Simulation summary

h-BN [P63/mmc], C on B's site next to C on B's site, at the measured lattice, charge +1, spin 1/2, about C2v symmetry, nucleus: N with 1 C at 1.39 Å and 2 B at 1.47 to 1.48 Å, 1.39 Å from the atom with the most spin, mean of 2 alike by r2SCAN on HSE06 geometries → e²Qq/h (¹⁴N) 2.69 MHz, net spin within the atom's Voronoi cell 0.025 electrons
aluminum nitride, aluminum-site molybdenum, charge 0, spin 1/2, about Cs symmetry, nucleus: N with 3 Al at 1.87 to 1.89 Å and 1 Mo at 1.98 Å, 1.98 Å from the atom with the most spin, mean of 2 alike by HSE06 hybrid DFT (remark: the ground state is unsure; the sign means little, as η is near 1) → e²Qq/h (¹⁴N) -0.46 MHz, nuclear quadrupole coupling asymmetry η 0.95
Si2N2O [Cmc21], Mn on Si's site, charge 0, spin 3/2, about C1 symmetry, nucleus: N with 2 Si at 1.73 Å and 1 Mn at 1.81 Å, 1.81 Å from the atom with the most spin by r2SCAN on HSE06 geometries → e²Qq/h (¹⁴N) -1.76 MHz, net spin within the atom's Voronoi cell 0.001 electrons
gallium nitride, gallium-site cadmium neighboring gallium-site manganese, charge -1, spin 2, about Cs symmetry, nucleus: N with 1 Mn at 1.87 Å, 2 Ga at 1.90 Å and 1 Cd at 2.22 Å, 1.87 Å from the atom with the most spin by PBEsol on HSE06 geometries (remark: the sign means little, as η is near 1) → e²Qq/h (¹⁴N) 1.01 MHz